Computed values

Calculations on the (11-20) surface of delta′-NbN (P63/mmc) (8.9 Å film) with DFT (PBE) yield an average nearest-neighbor distance ⟨d<sub>NN</sub>⟩ of 2.121 angstrom, a slab thickness between the outermost nuclei of 7.422 angstrom and a minimum atomic pair distance r<sub>min</sub> of 2.025 angstrom.

With DFT (PBEsol), we obtain for the (001) surface of CaBi2 (Cmcm) (4.5 Å film) an average DOS within approximately ±0.2 eV of the Fermi level of 0.821 states/eV per atom.

Calculations on a neutral germanium vacancy (V<sub>Ge</sub>) in B20 RuGe (P2<sub>1</sub>3) (32-atom cell, Ge-rich) with MACE-MPA-0 (machine-learned potential) yield an E<sub>form</sub> of 2.47 eV.

With DFT (PBEsol), we obtain for a nanosheet of SnPtSe<sub>4</sub> an ionisation energy of 5.45 eV.

Calculations on Y<sub>2</sub>CaSe<sub>4</sub> (Fd-3m) with DFT (PBEsol) yield a cell parameter a of 11.86 angstrom, a mass density of 4.249 g/cm^3, an average nearest-neighbor distance ⟨d<sub>NN</sub>⟩ of 2.805 angstrom and a mean separation ⟨d⟩ between calcium and its 4 closest neighbors of 2.790 angstrom. Measurements on Y2CaSe4 (Yb3Se4 type) find a density of 4.47 g/cm³ (X-ray).

Calculations on the (11-20) facet of ferroelectric LiNbO<sub>3</sub> (R3c) (10.3 Å film) with DFT (PBEsol) yield an average nearest-neighbor distance ⟨d<sub>NN</sub>⟩ of 1.877 angstrom, a slab thickness between the outermost nuclei of 9.611 angstrom and a minimum atomic pair distance r<sub>min</sub> of 1.766 angstrom.

Calculations on fcc Pd with DFT (PBEsol) yield an average DOS within approximately ±0.2 eV of the Fermi level of 2.121 states/eV per atom and a mean Fermi velocity ⟨v<sub>F</sub>⟩ of 2.953 10⁵ m/s.

With r2SCAN meta-GGA, we obtain for RuCo<sub>6</sub> (C2/m) an average DOS within approximately ±0.4 eV of the Fermi level of 0.787 states/eV per atom, a spin polarisation near the Fermi level of -48.20 % and a largest local magnetic moment (spin contribution) of 1.960 μB.